PBEsol run on Pt2Te3 (C2/m) finished: length of lattice vector a = 6.946 Å, lattice constant b = 4.013 Å, unit-cell parameter c = 16.95 Å, D_calc = 10.97 g cm⁻³, ⟨dNN⟩ = 2.653 Å, average distance between Pt and its 6 nearest neighbours = 2.674 Å
HSE06 run on CN (Pnnm, #58), Ni on the N site (Ni_N), 1 out of 24 finished: length of lattice vector a = 3.895 Å, lattice constant b = 5.363 Å, unit-cell parameter c = 2.374 Å, mean dopant–neighbour distance over the 3 closest atoms = 1.829 Å, change in average atomic volume = 2.227 %